Calculated properties

DFT-LDA gives ZnGePAs in R3m (at 2 GPa) (remark: without LO-TO splitting) a highest optical phonon frequency at Γ of 384 cm⁻¹. SG4 predicts that the Cu-Zn-In compound CuZnIn in F-43m (remark: without LO-TO splitting) has a highest optical phonon frequency at Γ of 190 cm⁻¹. PET-OMat-S (machine-learned potential) predicts that BaAg2Si2 in I4/mmm (+1% biaxial strain in the (110) plane) (remark: without LO-TO splitting) has a highest optical phonon frequency at Γ of 335 cm⁻¹. BEEF-vdW gives ordered HfSn0.5Si0.5O4 in Cmm2 (remark: without LO-TO splitting) a highest optical phonon frequency at Γ of 791 cm⁻¹. HSE06+D3(BJ) predicts that BiInSb2S6 in Cm (under 2 GPa pressure) (remark: without LO-TO splitting) has a highest optical phonon frequency at Γ of 319 cm⁻¹. r²SCAN gives the Hf-Cr-Mn compound Hf2Cr3Mn in R-3m (+2.4% [11-20] uniaxial strain) (remark: without LO-TO splitting) a highest optical phonon frequency at Γ of 346 cm⁻¹. GGA-PBEsol predicts that SrMg2Sb2O8 in R-3 (on the lattice of SrMg2P2O8) (remark: without LO-TO splitting) has a highest optical phonon frequency at Γ of 835 cm⁻¹. GGA-PBEsol gives ordered Cd0.6Hg0.4S0.6Se0.4 in R3m (remark: without LO-TO splitting) a highest optical phonon frequency at Γ of 280 cm⁻¹.